With r²SCAN, we obtain for GaCd3La4 (R-3m, no. 166) (in the La4Zn3Ga lattice) (remark: without LO-TO splitting) a highest phonon wavenumber at q = 0 (without LO–TO splitting) of 138 cm^-1.
With GGA-PBEsol, we obtain for Ru2BaGeP (I4mm, no. 107) a minimum optical phonon frequency ω_min at the Γ point (imaginary modes negative) of 97.62 cm^-1, an ab-plane electron-phonon resistivity at 300 K of 26.44 micro-ohm cm, a phonon-limited resistivity along the c axis at 300 K of 16.17 micro-ohm cm, an electron-phonon coupling parameter of 0.256 and an electron mean free path at 300 K of 9.606 nm.
Calculations on antimony(III) fluoride (Ama2, no. 40) (at 1 GPa) with HSE06+D3 (remark: doubtful: two programs disagree under rVV10) yield a ΔV/V_0 of -4.655 %.
Calculations on Zr2N (P42/mnm, no. 136) (in the Ti2N lattice) with GGA-PBEsol yield a ρλ product along [001] of 6.303 10⁻¹⁶ Ω m².
With r2SCANh, we obtain for ordered AlP0.5As0.5 (P-4m2, no. 115) (uniaxial strain ∥ [001]: +1.2%) a theoretical smallest valence-to-conduction band gap at the same k-point of 2.316 eV.
With GGA-PBEsol, we obtain for ordered Mg0.5Zn0.5S (Cm, no. 8) a formation energy per atom of -1.1 eV per atom.
Calculations on NiPd3Si2 (P-4m2, no. 115) with LDA yield a formation energy per atom of -0.6 eV per atom.
With r2SCAN+rVV10, we obtain for HgZn5Se6 (P3m1) (remark: doubtful: it includes the strain energy of another functional's geometry) a formation energy per atom of -0.7 eV per atom.
With rVV10+SOC, we obtain for B2 nickel monoaluminide (remark: without LO-TO splitting) a highest phonon wavenumber at q = 0 (without LO–TO splitting) of 295 cm^-1.
With GGA-PBEsol, we obtain for Al3GaN2As2 (P3m1, no. 156) a density of states within about 0.2 eV of the Fermi energy of 0.106 states/eV per atom.
When unstrained AlP (zincblende, F-43m) is measured, the zone-centre TO phonon is 54.5 meV, or 440 cm⁻¹. Calculations on zinc-blende AlP (F-43m) (+3.6% uniaxial strain along [111]) with LDA (remark: without LO-TO splitting) yield a highest phonon wavenumber at q = 0 (without LO–TO splitting) of 433 cm^-1.
Calculations on Al4CdAs4S (R3m, no. 160) with PET-MAD-S 1.6 (machine-learned potential) yield a formation energy per atom of -0.7 eV per atom.
With EAM (force field), we obtain for Ni5Ti (Cmmm, no. 65) a Voigt–Reuss–Hill shear modulus of 69.44 GPa, an E_Hill of 181.8 GPa, a Hill-averaged Poisson ratio of 0.309, a polycrystalline longitudinal elastic wave velocity v_l of 5.582 km/s, a speed of sound (shear waves, polycrystal) of 2.936 km/s and a Θ_D (elastic) of 430.2 K.
Calculations on Pb2Cd4Se3STe2 (C2, no. 5) with optPBE-vdW yield a directionally averaged hole effective mass (harmonic mean) of 0.819 m_e.
With PET-OMAD-S+D3(BJ) (machine-learned potential), we obtain for CdZn4SSe4 (I-4m2) a volume of 22 Å³/atom.
With GLLB-SC, we obtain for Al2InSb3 (Imm2, no. 44) (remark: doubtful) an electron band mass of 0.21 m_e.